Simulation summary

formula & space group & case & method & remark & result \\
\hline
RbBaSrO$_{6}$I & R3 & - & PBEsol & - & static dielectric constant 9.9 \\
SrPbSn$_{2}$O$_{6}$ & R3 & +1.6% uniaxial strain along [0001] & PBEsol & without LO-TO splitting & highest Γ-point phonon frequency 584 cm⁻¹ \\
strontium disilicide & R$\bar{3}$m & - & r²SCAN & - & phonon-limited basal-plane resistivity at room temperature 31.71 μΩ cm; phonon resistivity ρ$_{ph}$ parallel to c at room temperature 33.84 μΩ cm; λ$_{e}$-ph 0.221; conduction-electron mean free path at room temperature 17.56 nm \\
BaAu$_{2}$SiTe$_{3}$Se & P1 & -1.6% uniaxial strain along [100] & HSE06 & without LO-TO splitting & highest Γ-point phonon frequency 400 cm⁻¹ \\
Cd2InBiO6 & R3 & - & HSE06 & - & volumetric mass density 8.111 g/cm3; avg. NN distance r$_{NN}$ 2.125 angstrom; a 5.617 angstrom; c lattice constant 14.49 angstrom; ⟨d⟩ from the In site to its 6 NNs 2.180 angstrom \\
ZnHfS$_{2}$O & Cc & - & HSE06 & doubtful: the cell and its end members may not have kept one structure & mixing energy relative to ZnHfO$_{3}$ and ZnHfS$_{3}$ in the R3c structure 2.845 meV per atom \\
KBaAs & F$\bar{4}$3m & - & PBEsol & - & bulk modulus B$_{0}$ 24 GPa \\
Al$_{4}$Ge & I4/m & - & PBEsol & - & average volume per atom 16.6 A^3/atom \\
monoclinic AlNbO4 & C2/m & - & r²SCAN & - & Debye temperature Θ$_{D}$ from the average sound velocity 643.0 K \\
ordered CdS$_{0.2}$Te$_{0.8}$ & R3m & +0.8% uniaxial strain along [1-100] & HSE06 & - & theoretical min. direct gap 1.125 eV; E$_{strained}$ − E$_{unstrained}$ 0.282 meV per atom; uniaxial stress (+ tensile, − compressive) 0.341 GPa \\
ordered Sr$_{0.5}$Ca$_{0.5}$Cd & Fm$\bar{3}$m & on the lattice of SrCaAg2 & HSE06 & - & theoretical band gap 0.00 eV \\
In2C3N6 & C2/m & -3% uniaxial strain along [100] & r²SCAN & - & E$_{strained}$ − E$_{unstrained}$ 2.418 meV per atom; uniaxial stress (+ tensile, − compressive) -2.213 GPa \\